First-principles data

formula & symmetry & functional & ΔH_f [eV/atom] & measured \\
\hline
Tl2BaSe2 & R-3m & optB88-vdW & -1.11 & - \\
CsAuS & Cmcm & DFT (r2SCAN) & -0.91 & - \\
Zr3TlN & Pm-3m & DFT (r2SCAN) & -0.85 & - \\
ScCuSn & P63mc & DFT-PBEsol & -0.59 & - \\
NbZn2Al & P4/mmm & DFT (r2SCAN) & -0.33 & - \\
NaAuGa & Imm2 & DFT (r2SCAN) & -0.35 & - \\
Pt2Cu2H & Fd-3m & DFT (r2SCAN) & 0.10 & - \\
Sr3Pd3GeP2 & P-6m2 & r2SCAN+rVV10 & -0.98 & - \\
CaBeAl2B & I4mm & DFT (r2SCAN) & -0.18 & - \\
KAl(CN2)2 & I4/mcm & DFT (r2SCAN) & -0.60 & - \\
LiNbSi2O7·3H2O & P1 & DFT (r2SCAN) & -2.03 & - \\
Cs2TeF6 & Fm-3m & r2SCAN+rVV10 & -2.63 & - \\
PtCuBe2 & P4/mmm & DFT-PBEsol & -0.45 & - \\
AuSCl & P21/c & r2SCAN+D4 & -0.26 & - \\
LaNi4Cu & P-6m2 & DFT (r2SCAN) & -0.22 & LaNi4Cu (P6/mmm): formation enthalpy = -34.2 kcal/mol, or -0.247 eV/atom (298 K, aluminum solution calorimetry) \\
Bi2HgTe4 & R-3m & vdW-DF-cx & -0.15 & - \\